Calculated properties

- polar o-phase (Pca21) HfO₂ (001) film with 2 layers of metal ions and vacuum on both sides, polar along c, 1 F⁻_ads (positive face) and 1 F_O (negative face) per 26 Å² surface cell, polarity labels refer to the as-cut slab: LDA on r2SCAN+rVV10 geometries (remark: not checked against measurements; the film left that phase as it relaxed, and what it became depends on the search; rough, as the bare film leaves this phase) total-energy change from the pristine slab per charge pair introduced at the surfaces, with HF as reactant and H₂O as product (negative = exothermic) -2.075 eV